DFT results

Sc2TaCo3 (Cmmm) / r2SCAN / μ_0M_s: 0.28 T / spin polarization at the Fermi level: 60 %
usovite-type Ba$_{2}$CaCuCr$_{2}$F$_{14}$ / r2SCAN+U / E$_{form}$: -3.46 eV per atom
Ag$_{2}$Ga$_{2}$Sn (P4/mbm) / r2SCAN / bulk resistivity times mean free path along the axis where the product is largest: 13.3 ×10⁻¹⁶ Ω m²
WFe4Pt5 (P4/mmm) / r2SCAN / elastic modulus c$_{11}$: 447 GPa / elastic modulus c$_{12}$: 84.0 GPa / elastic modulus c$_{13}$: 168 GPa / elastic modulus c$_{33}$: 344 GPa / elastic modulus c$_{44}$: 113 GPa / elastic modulus c$_{66}$: 59.9 GPa
YNi$_{5}$Zn$_{7}$ (Imm2) / r2SCAN / Re(ε) at 633 nm: -7.3 / imaginary dielectric function ε$_{2}$(633 nm): 19
1T-VSe$_{2}$ / r2SCAN+rVV10 / electric field gradient V$_{zz}$ at V: -4.04 ×10²¹ V/m² / V-site field-gradient asymmetry parameter: 0.00 / magnitude of the V quadrupole coupling constant: 5.08 MHz / highest-frequency V NQR line: 1.09 MHz / electric field gradient V$_{zz}$ at Se: -9.23 ×10²¹ V/m² / Se-site field-gradient asymmetry parameter: 0.00
SrLa$_{7}$Cu$_{3}$ZnO$_{16}$ (P1) / r2SCAN / elastic modulus c$_{44}$: 64.3 GPa / elastic modulus c$_{55}$: 89.2 GPa / elastic modulus c$_{66}$: 74.4 GPa / elastic modulus c$_{14}$: -2.0 GPa / elastic modulus c$_{15}$: -0.2 GPa / elastic modulus c$_{16}$: -1.2 GPa
Na₂CeUTe₄ (P2/m) / HSE06 / theoretical energy band gap: 1.31 eV